First-principles data

Pm2O3 (R-3c) by DFT (r2SCAN) => calculated density 6.93 g/cc; vs observed: Pm2O3 (phase not stated): density = 7.6 g/cm³
CaTa2O6 (P42/mnm) by DFT (PBE) => total magnetic moment per atom 0.0 μB per atom
FeSnS3 (Cc) by DFT (r2SCAN) => total magnetic moment per atom 0.0 μB per atom
GdPtSi (P63/mmc) by DFT (PBE) => calculated density 10.22 g/cc, energy relative to competing phases 27 meV/atom, energy of cohesion 5.72 eV per atom, DOS(E_F) 0.89 per eV per atom
Rb3LaF6 (P-31c) by hybrid DFT (HSE06) => calculated smallest direct gap 7.89 eV
Sr2TiVO6 (P4/mbm) by r2SCAN+U => total magnetic moment per atom 0.0 μB per atom
Tl3CrCl5 (I4/mcm) by DFT (PBE) => V/N 31 Å³ per atom
Ti4Ag (I4/mmm), spin-unpolarized by DFT (r2SCAN) => formation energy from the elements 0.0 eV per atom